Within LAK on r²SCAN geometries, an O atom (bonded to 1 In, 1 Ga and 1 Zn; 2.63 Å from the defect) at interstitial H (charge -1; as H on metal; nearest metals Ga at 1.6 Å, Zn at 1.8 Å, Zn at 2.9 Å, Ga at 3.1 Å and Zn at 3.5 Å) in amorphous InGaZnO4 (a-InGaZnO4) (remark: such values missed their lab check; a learned potential made the glass; usually not the lowest form at this charge; includes a lasting rearrangement of the glass) is found to have a ¹⁷O quadrupole coupling constant (C_Q) of 4.08 MHz.
Within HSE06 on r²SCAN geometries, an O atom (bonded to 2 In, 1 Ga and 1 Zn at 1.90 to 2.19 Å) in a-In–Ga–Zn–O with cation ratio In:Ga:Zn = 2:2:1 (undefected host, quenched structure no. 5) (remark: such values missed their lab check; a learned potential made the glass) is found to have a ¹⁷O quadrupole coupling constant (C_Q) of 1.84 MHz.